Computed values

optB88-vdW//rev-vdW-DF2 run on reaction MoCp(CO)2* → Mo(CO)2* + (Cp)* on Mo(110) precovered with 11.4 O per nm², periodic surface cell of 1.75 square nanometres (remark: the same calculation in rev-vdW-DF2 missed its lab check on clean surfaces' barriers; the layer has a lower arrangement that the search missed; the barrier may be far too high, as the path may not begin at the reactant's lowest pose; the surface itself rearranges; the layer rearranges into a higher form than its reference, and a lower one may exist; the saddle is mainly another motion than the bond's breaking) finished: reaction barrier measured from the adsorbed reactant = 2.80 eV
RPBE//rev-vdW-DF2 run on HCOOH* → CHOH* + O* on Ir(100) finished: reaction barrier measured from the adsorbed reactant = 0.85 eV, saddle-point energy with respect to the gaseous reactant = 0.65 eV
r2SCAN+rVV10//rev-vdW-DF2 run on ligand-dissociation step Rh(cyclo[CCHCHCHCH])(CH₂CHCHCH₂)* ⟶ Rh(CH₂CHCHCH₂)* + cyclo[CCHCHCHCH]* at the Rh(100) surface (remark: the same calculation in rev-vdW-DF2 missed its lab check; an adsorbate's ring lies on the surface, and has nearly left its metal) finished: reaction barrier measured from the adsorbed reactant = 0.81 eV
r2SCAN+rVV10//rev-vdW-DF2 run on RuCl₂(CO)₃* → RuCl(CO)₃* + Cl* on Ru(0001) already carrying 23.6 × 10¹⁴ B adatoms/cm², periodic surface cell of 1.02 square nanometres (remark: the same calculation in rev-vdW-DF2 missed its lab check on clean surfaces' barriers; the surface itself rearranges; the layer has a lower arrangement that the search missed; the saddle has no imaginary mode on a rigid slab; the search may have missed a lower arrangement of the layer; further bonds break past the saddle) finished: reaction barrier measured from the adsorbed reactant = 0.32 eV